Simulation summary

Calculations on interstitial Ti in β-Si3N4 (space group P63/m) (charge +1, spin 3/2, about S6 symmetry, nucleus: Ti with 6 N at 2.43 Å, part of the defect and with the most spin) with r²SCAN on HSE06 geometries (remark: transition-metal guests' couplings missed their lab check; the orbital term is left out, and may be large; in a test radical the isotropic part was over 25% off the all-electron value) yield an axial ⁴⁷Ti hyperfine coupling b (A∥ = a + 2b) of -0.94 MHz. Calculations on F at the O position (F_O) in rutile titanium dioxide (charge 0, spin 1/2, about Cs symmetry, nucleus: Ti with 5 O at 1.98 to 2.04 Å and 1 F at 2.08 Å, with the most spin) with DD-PBE0 on HSE06 geometries (remark: hardly checked against measurements for such a metal; the orbital term is left out, and may be large) yield an axial ⁴⁷Ti hyperfine coupling b (A∥ = a + 2b) of 12.0 MHz. Calculations on Ti at the Hf position (Ti_Hf) in monoclinic hafnium oxide (space group #14) (charge -1, spin 1/2, about C1 symmetry, nucleus: Ti with 7 O at 2.03 to 2.32 Å, part of the defect and with the most spin) with PBEsol on HSE06 geometries (remark: transition-metal guests' couplings missed their lab check; the orbital term is left out, and may be large) yield an axial ⁴⁷Ti hyperfine coupling b (A∥ = a + 2b) of 14.6 MHz. With DD-PBE0 on HSE06 geometries, we obtain for interstitial Ti in 4H-SiC (space group P63mc) (4H polytype, charge +1, spin 3/2, about C3v symmetry, nucleus: Ti with 6 C at 2.12 to 2.34 Å and 6 Si at 2.22 to 2.47 Å, part of the defect and with the most spin) (remark: transition-metal guests' couplings missed their lab check; the orbital term is left out, and may be large) an axial ⁴⁷Ti hyperfine coupling b (A∥ = a + 2b) of -0.14 MHz.